Simulation summary

Within HSE06 ΔSCF on r²SCAN+rVV10 geometries, a C atom (in C6H18N3V; bonded to 3 H and N; one of 6 alike) of the adsorbed product of the step O-H* + V(NMe2)4 → O-V(NMe2)3* + HNMe2 on α-cristobalite SiO2(101) with 4.9 single silanols per nm² (coverage 0.61 per nm²) (remark: its lab check passed, but had no case like this; the product may have lower forms) is found to have a C 1s BE (vs. E$_{vac}$ of the adsorbate-free surface, one-point calibration to experiment) of 290.99 eV.
Within r²SCAN ΔSCF on r²SCAN+rVV10 geometries, a C atom (in C2H6Ga; bonded to 3 H and Ga; one of 2 alike) of the adsorbed product of the step O-H* + GaMe3 → O-GaMe2* + CH4 on hydroxylated monoclinic HfO2(-111), with 2.3 terminal OH, 2.3 bridging OH and 2.3 H2O per nm² (coverage 0.76 per nm²) (remark: its lab check passed, but had no case like this; the product may have lower forms) is found to have a C 1s BE (vs. E$_{vac}$ of the adsorbate-free surface, one-point calibration to experiment) of 288.63 eV.
A C atom (in C5H7O2; bonded to H and 2 C) of reacted acetylacetone (enol) (split into C5H7O2 (on Al) and H (on O)) on clean α-Al$_{2}$O$_{3}$(1$\bar{1}$02) surface (surface concentration Γ = 0.82 nm⁻²) was studied in PBEsol ΔSCF on r²SCAN+rVV10 geometries (remark: other products may be lower), where its C 1s BE (vs. E$_{vac}$ of the adsorbate-free surface, one-point calibration to experiment) equals 289.66 eV.